Simulation summary

O4 S1 Si1 (space group Pnma), (001) slab by r2SCAN+rVV10 -> ionization potential 8.9 eV
hauerite (MnS2) (space group Pa-3), (100) slab by DFT-r2SCAN -> ionization potential 5.2 eV
Ba1 F4 La2 S2 (space group I4/mmm), (001) slab by DFT-r2SCAN -> ionization potential 5.6 eV
α-PbSnF4 (space group P4/nmm), (001) slab by r2SCAN+rVV10 -> ionization potential 5.9 eV